Calculated properties

- H₂FeO₂, atomically thin sheet, +1% biaxial strain in its plane: r²SCAN (remark: without LO-TO splitting) highest-frequency Γ mode without LO–TO splitting 3853 cm^-1
- SiO₂ [Cc], -4.5% uniaxial strain along [100]: PBE+D3 electron effective mass m* 0.76 m_0 [experiment: SiO2 (amorphous): electron mass 0.5 m_e (film, tunnelling effective mass, thermally grown thin oxide, Fowler-Nordheim tunnelling)]
- thallium tin selenide Tl₂SnSe₃ [P1̄]: PBEsol ρ 7.208 g/cm3, average distance from each atom to its closest neighbor 2.734 Å, a-axis length 6.475 Å, unit-cell edge length b 7.182 Å, lattice parameter c 7.960 Å, mean first-shell distance at the Tl site 3.509 Å [experiment: Tl2SnSe3 (orthorhombic, Pnma): density 7.1 g/cm³ (directly measured)]
- SeS₂ [C2], +2% biaxial strain in the (010) plane: PBE0 theoretical electronic band gap 2.57 eV
- BiSbTe₃ [R3m]: PBE+D3(BJ) lowest optical phonon frequency at Γ (imaginary shown as negative) 46.64 cm^-1
- lutetium selenide LuSe [P6₃/mmc]: BLYP (remark: doubtful: it includes the strain energy of another functional's geometry) relative energy (rocksalt phase = 0) 17.45 meV/atom
- cadmium zinc oxide CdZn₃O₄ [Pm]: BLYP atomic volume 13.8 Å³/atom
- HfPtS4 [P2/m]: rVV10 electron effective mass m* 0.43 m_0
- cobalt zinc oxide CoZnO₂ [Cm], -2.25% biaxial strain in the (001) plane, other dimensions held: PBE+U magnetic moment per atom 0.00 μB per atom
- zirconium molybdenum chromium nitride Zr₃Mo₄CrN₈ [P3m1]: PBEsol (remark: doubtful) D(E) averaged from about 0.4 eV below to about 0.4 eV above EF 0.496 states/eV per atom
- Ge₃Si [P4̄m2], +1.5% uniaxial strain along [100], other dimensions held: PBE average distance from each atom to its closest neighbor 2.461 Å, shortest Ge–neighbor distance in the first coordination shell 2.448 Å, distance from Ge to its farthest first-shell neighbor 2.501 Å
- chromium selenide CrSe₂ [P6₃/mmc], +2% biaxial strain in the (0001) plane, other dimensions held: LDA lowest optical phonon frequency at Γ (imaginary shown as negative) 24.01 cm^-1